[DFT-HSE06] MnCsF4 (space group P4/n), Cd atom occupying a Mn lattice site, 1 out of 4: substitution energy E_sub = 3.1 eV
[DFT-r2SCAN] Zn11Sr (space group I4_1/amd), Au atom occupying a Zn lattice site (site 1 of 3), 1 out of 22: substitution energy E_sub = -0.6 eV
[DFT-PBEsol] GaZn3Ba3 (space group P-1), K atom occupying a Ba lattice site (7-fold site), 1 out of 12: substitution energy E_sub = 0.7 eV
[PET-OMat-S (machine-learned potential)] Co7Zr4Ge6 (space group Im-3m), In atom occupying a Zr lattice site, 1 out of 8: substitution energy E_sub = 2.6 eV
[r2SCAN+SOC] Al5Mn (space group P2_1/m), Sn atom occupying an Al lattice site (site 4 of 4), 1 out of 30 (remark: doubtful: it includes the strain energy of another functional's geometry): substitution energy E_sub = 0.5 eV
[DFT-PBEsol] ordered BaGa1.5Al0.5 (space group Fmmm), K atom occupying a Ba lattice site (next to 4 Al and 8 Ga), 1 out of 8: substitution energy E_sub = 1.3 eV
[DFT-HSE06] IrSn (space group P-3m1), Si substituting for Sn, 1 in 18: substitution energy E_sub = -0.9 eV
[DFT-PBEsol] Al6P5Sb (space group C2), S atom occupying a Sb lattice site, 1 out of 4 (remark: doubtful): substitution energy E_sub = -1.3 eV
[PET-OMat-S (machine-learned potential)] Sn3AgHf5 (space group P6_3/mcm), Zr atom occupying a Hf lattice site (7-fold site), 1 out of 20: substitution energy E_sub = -0.3 eV
[MACE-MPA-0 (machine-learned potential)] Co2LuGe2 (space group I4/mmm), Ta atom occupying a Lu lattice site, 1 out of 5: substitution energy E_sub = 2.5 eV
[rVV10] W4S7Te (space group Pm), Se substituting for S (site 7 of 7), 1 in 28: substitution energy E_sub = 0.6 eV
[GAM] alpha-V2Cu3O8 (space group P-1), Bi atom occupying a Cu lattice site (4-fold site), 1 out of 6 (remark: doubtful: it includes the strain energy of another functional's geometry): substitution energy E_sub = -2.2 eV
[DFT-r2SCAN] beta-Lu2Si2O7, H atom occupying an O lattice site (site 3 of 3), 1 out of 28: substitution energy E_sub = 7.0 eV
[vdW-DF3-opt2] Sc4AsS2 (space group P2_1/m), Si atom occupying an As lattice site, 1 out of 4 (remark: doubtful: it includes the strain energy of another functional's geometry): substitution energy E_sub = 1.1 eV
[DFT-PBEsol] low cristobalite (SiO2), Ir atom occupying a Si lattice site, 1 out of 8: substitution energy E_sub = 9.1 eV
[r2SCAN+D3(BJ)] Ti2CN (space group P-1), P atom occupying a C lattice site (site 1 of 2), 1 out of 6: substitution energy E_sub = 2.0 eV
[HSE06+D3(BJ)] Sn4GeS4Se6 (space group P3m1), Bi atom occupying a Sn lattice site (site 2 of 4), 1 out of 12 (remark: doubtful: it includes the strain energy of another functional's geometry): substitution energy E_sub = 1.4 eV
[SevenNet-l3i5 (machine-learned potential)] enargite-type Cu3PSe4, Mn atom occupying a Cu lattice site (site 2 of 2), 1 out of 12: substitution energy E_sub = -0.4 eV
[DFT-r2SCAN] InLaPo2 (space group Amm2), Tl atom occupying an In lattice site, 1 out of 6: substitution energy E_sub = 0.1 eV
[DFT-HSE06] Ga3RuY (space group Pm-3m), Ge atom occupying a Ga lattice site (14-fold site), 1 out of 18: substitution energy E_sub = -0.4 eV
[DFT-HSE06] double perovskite La2MgGeO6, Zr atom occupying a La lattice site, 1 out of 6: substitution energy E_sub = 3.4 eV
[DFT-HSE06] Sn2Pb4Se5Te (space group P3m1), Na atom occupying a Pb lattice site (site 1 of 4), 1 out of 12 (remark: doubtful: it includes the strain energy of another functional's geometry): substitution energy E_sub = -0.7 eV
[r2SCAN+rVV10] ordered WS0.5Se1.5 (space group Pmm2), P atom occupying a Se lattice site (site 1 of 3), 1 out of 12 (remark: doubtful: it includes the strain energy of another functional's geometry): substitution energy E_sub = 1.3 eV
[BEEF-vdW] thortveitite-type Sc2Si2O7, Zn atom occupying a Si lattice site, 1 out of 8 (remark: doubtful: it includes the strain energy of another functional's geometry): substitution energy E_sub = 8.7 eV
[SevenNet-l3i5 (machine-learned potential)] BaAu3Ge (space group C2/m), Zn substituting for Au (4-fold site), 1 in 18: substitution energy E_sub = 0.3 eV
[DFT-HSE06] Ca5P8 (space group C2/m), La atom occupying a Ca lattice site (site 1 of 3), 1 out of 10 (remark: doubtful: it includes the strain energy of another functional's geometry): substitution energy E_sub = 0.1 eV
[r2SCAN+SOC] Al3Au8 (space group R-3c), Si atom occupying an Al lattice site (site 3 of 3), 1 out of 12 (remark: doubtful: it includes the strain energy of another functional's geometry): substitution energy E_sub = 1.7 eV
[DFT-r2SCAN] BiMoTi4 (space group C2/m), Sb atom occupying a Bi lattice site, 1 out of 6: substitution energy E_sub = -1.0 eV
[rev-vdW-DF2] ordered GaSe0.5S0.5 (space group R3m), Sb atom occupying a S lattice site, 1 out of 7: substitution energy E_sub = 2.0 eV
[DFT-PBEsol] BiNiZr (space group F-43m), Pt atom occupying a Ni lattice site, 1 out of 8: substitution energy E_sub = -0.5 eV
[DFT-HSE06] AlTi3C (space group Pm-3m), Sc atom occupying a Ti lattice site, 1 out of 24: substitution energy E_sub = 0.3 eV
[PET-OMat-S (machine-learned potential)] PtScGe (space group Pnma), Zn atom occupying a Pt lattice site, 1 out of 8: substitution energy E_sub = 1.6 eV